{"formula": "alpha-AlRbF4", "sg": "P4/mbm", "case": "zinc atom occupying an aluminum lattice site, sublattice concentration 1/4", "xc": "DFT (LDA)", "net spin moment of the cell [μB]": 1, "largest spin moment on one atom [μB]": 0.223}
{"formula": "orthorhombic CrO3", "sg": "Ama2", "case": "nitrogen atom occupying an oxygen lattice site (site 2 of 3), sublattice concentration 1/24", "xc": "DFT (LDA)", "net spin moment of the cell [μB]": 1, "largest spin moment on one atom [μB]": 0.754}
{"formula": "W3MoS8", "sg": "Pmm2", "case": "neutral W vacancy (site 3 of 3), 24-atom cell", "xc": "r2SCAN+rVV10", "net spin moment of the cell [μB]": 1.938, "largest spin moment on one atom [μB]": 0.331}
{"formula": "trigonal Ga3InS4", "sg": "P3m1", "case": "iodine atom occupying a sulfur lattice site (site 3 of 4), sublattice concentration 1/16", "xc": "vdW-DF-cx", "remark": "doubtful: the moment doesn't fit the electron count, so bands are partly filled on this k-mesh", "net spin moment of the cell [μB]": 0.778, "largest spin moment on one atom [μB]": 0.116}